DFT results

Cu2HgSiSe4 (Pmn21), Fe substituting for Hg, 1 in 4
functional: DFT (LDA)
total magnetization of the cell: 4.074 μB
maximum spin magnetic moment on a single atom: 3.381 μB

CaMnF6 (R-3), Cu substituting for Ca, 1 in 4
functional: DFT-PBEsol
remark: doubtful
total magnetization of the cell: 11 μB
maximum spin magnetic moment on a single atom: 2.484 μB

ordered Sn₀.₄Si₀.₆ (Cm)
functional: vdW-DF3-opt2
density of states within about 0.4 eV of the Fermi energy: 0.091 states/eV per atom

TaV5C6 (C2/m)
functional: MS1
calculated VBM–CBM gap: 0.00 eV

RhRu₄Sc₅ (P4/mmm), Nb_Sc defect (site 2 of 3), 1 in 20
functional: rMS-RPBEl
density of states within about 0.4 eV of the Fermi energy: 0.693 states/eV per atom

Cd₂CaCs₂S₄ (C2/m)
functional: hybrid DFT (HSE06)
calculated minimum vertical band gap: 2.992 eV

Zn₂Cd₂SSe₃ (Amm2), Vac_Zn× defect (next to 4 Se), 32-atom cell
functional: DFT (r2SCAN)
remark: doubtful: the moment doesn't fit the electron count, so bands are partly filled on this k-mesh
total magnetization of the cell: 1.161 μB
maximum spin magnetic moment on a single atom: 0.199 μB

ordered NiSe₀.₅S₁.₅, two-dimensional crystal
functional: DFT-PBEsol
calculated width of the largest electronic gap close to EF: 0.357 eV
calculated HOMO-LUMO energy gap ΔEHL: 0.357 eV

Ni₂CoMo₂Si₄ (Imm2)
functional: PET-OMat-S (machine-learned potential)
elastic-constant Debye temperature TD: 389.8 K

ScSe₅ (Cmcm), two-dimensional crystal, 1 layer
functional: DFT (LDA)
remark: doubtful
workfunction: 5.73 eV

Zn₅HgS₄Te₂ (R3), Sb_S defect (site 1 of 2), 1 in 8
functional: hybrid DFT (HSE06)
remark: doubtful: it includes the strain energy of another functional's geometry
substitution energy: 2.56 eV

PbS₂ (lead disulfide), (010) thin film, about 10 Å thick
functional: HSE06+BSE
binding energy Eb of the lowest-energy direct exciton: 0.391 eV
excitation energy of the lowest-lying bright excitonic state: 0.929 eV

Ni₁₂FeMn₃ (Cmmm), Hᵢ× defect, 32-atom cell, from the pure elements
functional: DFT (LDA)
remark: doubtful: it includes the strain energy of another functional's geometry
formation energy E_f: -0.50 eV

AlYN₂(010) slab (Pna2₁), 10.5 Å film
functional: DFT (r2SCAN)
γ_surf: 1.56 J m-2

Sr2Pt2In (C2/c), (100) surface, 5.0 Å film
functional: DFT-PBEsol
remark: doubtful
density of states within about 0.2 eV of the Fermi energy: 0.589 states/eV per atom

ZnCu₂SiSTe₃ (Cm), Sb_Te defect (site 1 of 2), 1 in 12
functional: DFT (r2SCAN)
lattice parameter a: 8.141 Å
cell length b: 8.206 Å
c lattice constant: 7.032 Å
⟨d⟩ from the doped site to its 4 NNs: 2.576 Å
per-atom volume change ΔV/V0: -0.131 %

CrHfP(101̄0) slab (P6̄2m), 22.7 Å film
functional: DFT-PBEsol
γ_surf: 2.63 J m-2

Al₂CuNi₃(100) slab (Cmmm), 6.9 Å film
functional: hybrid DFT (HSE06)
remark: doubtful: it includes the strain energy of another functional's geometry
γ_surf: 2.15 J m-2

TiMnRuSi (F-43m), Ga substituting for Si, 1 in 8
functional: DFT-PBEsol
density of states within about 0.4 eV of the Fermi energy: 0.822 states/eV per atom
spin polarization near the Fermi level: -59.51 %
total magnetization of the cell: 8.069 μB
maximum spin magnetic moment on a single atom: 1.107 μB

Cu₂Mg₂Ca(100) slab (I4/mmm), 8.3 Å film
functional: DFT-PBEsol
γ_surf: 0.90 J m-2

RbSb (P2₁/c), S_Sb defect (8-fold site), 1 in 16
functional: DFT-PBEsol
calculated HOMO-LUMO energy gap ΔEHL: 0.202 eV

Cu₄ZrMg₃(101̄0) slab (R3̄m), 5.1 Å film
functional: DFT (r2SCAN)
remark: doubtful: the cells may differ in a second way, such as a distortion that only some of them made, so their differences needn't come from the stated change
γ_surf: 1.28 J m-2

NiCo₂W (I4/mmm)
functional: DFT-PBEsol
C13: 239.3 GPa
C33: 416.2 GPa
C44: 176.9 GPa
VRH Poisson's ratio: 0.301
speed of sound (longitudinal, polycrystalline): 6.007 km s⁻¹
vt (polycrystal): 3.202 km s⁻¹

LiCsTeBr₅Cl (P1)
functional: hybrid DFT (HSE06)
cell volume per atom: 38.7 Å^3/atom